Computed values

With r²SCAN+rVV10, we obtain for a freestanding (101)-oriented HfO2 thin film 8 cation layers thick, cut from the ferroelectric orthorhombic Pca2_1 phase (polar axis c, at -1.5% biaxial strain, with 1 × (OH⁻ added on the positive face and H⁺ added on the negative face) per 35 Å² cell) (remark: not checked against measurements) a bulk-normalized polar displacement at the slab center (component along the bulk polarization) of 109 %, a magnitude of the in-plane cation–anion polar displacement at the film center of 0.222 Å and a relative cation–anion displacement at the centre of the film (positive for cations shifted towards the positive surface) of 0.237 Å.

With r²SCAN+rVV10, we obtain for a freestanding (101)-oriented ZrO2 thin film 8 cation layers thick, cut from the ferroelectric orthorhombic Pca2_1 phase (polar axis c, with 1 NH3 taken up on each face per 37 Å² cell) (remark: not checked against measurements; it may have no barrier to the lower form; only metastable) a bulk-normalized polar displacement at the slab center (component along the bulk polarization) of 31 %, a magnitude of the in-plane cation–anion polar displacement at the film center of 0.091 Å and a relative cation–anion displacement at the centre of the film (positive for cations shifted towards the positive surface) of 0.037 Å.

With r²SCAN+rVV10, we obtain for a freestanding (100)-oriented Hf0.5Zr0.5O2 thin film 4 cation layers thick, cut from the ferroelectric orthorhombic Pca2_1 phase (polar axis c, Hf and Zr in alternate planes, with 2 H2O taken up on each face per 26 Å² cell) (remark: not checked against measurements) a bulk-normalized polar displacement at the slab center (component along the bulk polarization) of 99 %, a magnitude of the in-plane cation–anion polar displacement at the film center of 0.287 Å and a relative cation–anion displacement at the centre of the film (positive for cations shifted towards the positive surface) of 0.006 Å.